First-principles data

gallium nitride, pair made of a vacancy on the Ga sublattice and In on the Ga site, charge -2, spin 1/2, about Cs symmetry, nucleus: Ga with 4 N at 1.93 to 1.96 Å, 3.02 Å from the atom with the most spin
functional: HSE
quadrupole coupling eQVzz/h of ⁶⁹Ga: -5.05 MHz
field-gradient asymmetry η: 0.57
net spin on the atom (in its Voronoi cell): -0.002 electrons
net s spin on the atom (in its PAW sphere): -0.001 electrons
net p spin on the atom (in its PAW sphere): -0.002 electrons
net d spin on the atom (in its PAW sphere): -0.001 electrons

beta-gallium oxide, pair made of the H interstitial and Ca on the Ga site, charge +1, spin 1/2, on the Ga site with 6 O at a mean 2.00 Å, about C1 symmetry, nucleus: Ga with 6 O at 1.94 to 2.07 Å, 2.07 Å from the atom with the most spin
functional: DD-PBE0 on HSE06 geometries
quadrupole coupling eQVzz/h of ⁶⁹Ga: 16.7 MHz
net spin on the atom (in its Voronoi cell): -0.005 electrons